Simulation summary

1. MoReSe4 [P-6m2], at 1.5 GPa: rev-vdW-DF2 change in volume -3.401 %